First-principles data

Task: estimate the r²SCAN result for AgPd3Al3 (space group Imm2).
Answer: average nearest-neighbor distance around Pd (CN = 12) 2.790 Å